PBEsol run on BiSbTe₂Se, neutral Se-on-Te antisite defect (site 1 of 4) in a sheet, relative to the pure elements, supercell of 20 atoms finished: defect formation energy = -0.2 eV